Simulation summary

At the PBE0-D3(BJ)//ωB97X-D3(BJ) level, the VO(OH)⁻ + O dissociation channel of electron attachment to an isolated VO2(OH) molecule (remark: not checked against measurements) shows a reaction threshold energy from thermochemistry at 0 K of 4.00 eV.
According to RPBE, W on the Ru site in RuSi [Pm-3m] (remark: not checked against measurements) has an E_f − E_f,min for W sites, Ru-rich limit bounded by zero native defect formation energy of 0.00 eV, an E_f − E_f,min for W sites, Si-rich limit bounded by zero native defect formation energy of 0.00 eV and an E_f − E_f,min for W sites at mid-range chemical potentials of 0.00 eV.
According to ωB97M-V/C-PCM//B3LYP-D4, the aqueous reaction HF + H4F2O3Si3 (SMILES F[Si]1(F)O[SiH2]O[SiH2]O1) → SiF3(OSiH2OSiH2OH) (undissociated molecules at 1 mol/L in pure water, no explicit solvent) (remark: checked against only a few measurements) has a reaction free energy at 25 °C of -7.5 kJ mol⁻¹.
According to HSE, an O vacancy near the interface of amorphous Al2O3 on β-Ga2O3(-201) (1.9 Å into the amorphous Al2O3 from interface 2, at a site bonded to 3 Al) (remark: one site in one model) has a net spin polarization N↑ − N↓ in charge state +1 of 1 Bohr magnetons, a shortest distance between Al atoms on opposite sides of the vacancy, charge state +1 of 3.07 Å and a peak single-atom spin from Hirshfeld population analysis, on Al, in the +1 charge state of 0.36 Bohr magnetons.